Within r²SCAN+rVV10, a free-standing (101) film of 6 cation layers cut from tetragonal (P42/nmc) HfO2 (indexed on a 3.6 × 3.6 × 5.2 Å cell, 1×2 cell, bare, doped with 2 Y for Hf and 1 O vacancy per 89 Å² cell, dopants in the outermost cation layer) (remark: not checked against measurements; the doped film is only metastable) is found to have an average effective coordination number (ECN) of yttrium atoms of 5.95, a mean yttrium bond length ⟨d⟩ of 2.302 Å, a mean Y Bader charge of 2.25 e, a minimum Y–Y separation of 3.50 Å, a shortest Y–vacancy distance d(Y–V_O) of 4.21 Å and a mean bond-vector change far from the dopant atoms of 0.13 Å.
Within r²SCAN+rVV10, a slab model of the tetragonal ZrO2 (101) surface (P42/nmc, free-standing, 6 cation layers) (indexed on a 3.6 × 3.6 × 5.2 Å cell, 1×2 cell, bare, doped with 2 Y for Zr and 1 O vacancy per 91 Å² cell, dopants in the second cation layer) (remark: not checked against measurements) is found to have an average effective coordination number (ECN) of yttrium atoms of 7.8, a mean yttrium bond length ⟨d⟩ of 2.330 Å, a mean Y Bader charge of 2.26 e, a minimum Y–Y separation of 3.65 Å, a shortest Y–vacancy distance d(Y–V_O) of 3.96 Å and a mean bond-vector change far from the dopant atoms of 0.03 Å.